Calculated properties

| crystal | case | theory | remark | result |
|---|---|---|---|---|
| wurtzite GaN alloyed with In at 33.3% of the cation sites | (0001) film, +2% biaxial strain, one Ga₃₂In₁₆N₄₈ SQS | LDA | the same calculation in HSE06 missed its lab check | calculated E_g (counting any defect levels) 0.97 eV |
| Hf₀.₅Zr₀.₅O₂ in the antipolar Pbca structure with a cation-site Si doping level of 3.12% | stress-free, Zr₁₆Hf₁₅SiO₆₄ SQS supercell, one configuration | PBEsol | not checked against measurements | calculated E_g (counting any defect levels) 3.69 eV |
| Mg-doped polar orthorhombic ZrO₂ (Pca2₁) with Mg on 3.12% of cation sites and charge-compensating vacancies on 1.56% of O sites | -2% biaxially strained (001) film, disorder represented by a single Zr₃₁MgO₆₃ SQS, concerted polarization flip along the tetragonal pathway | HSE06 on r²SCAN+rVV10 geometries | - | calculated E_g (at the transition state) 5.40 eV |
| alpha-B₆O | - | r²SCAN+rVV10//rev-vdW-DF2 | on a k-mesh that can miss the band edges | calculated E_g 2.28 eV |